Q: What does SevenNet-l3i5 (machine-learned potential) give for SrRuIrS6 (space group #149)?
A: The C44 is 23.30 GPa, the VRH Poisson's ratio is 0.388, the polycrystalline longitudinal elastic wave velocity vl is 4.835 km s⁻¹, the polycrystalline transverse sound velocity is 2.067 km s⁻¹ and the θD from elastic constants is 257.3 K.

Task: estimate the DFT-HSE06 result for Be4S3O (space group #215).
Answer: theoretical electronic band gap 3.52 eV

Task: estimate the LAK result for Ba3Zn2P4 (space group #12) (remark: doubtful: it includes the strain energy of another functional's geometry).
Answer: formation energy per atom -0.97 eV atom⁻¹

Task: estimate the DFT-r2SCAN result for HgSn2ZnTe4 (space group #12) (remark: without LO-TO splitting).
Answer: highest Γ-point phonon frequency 132 cm^-1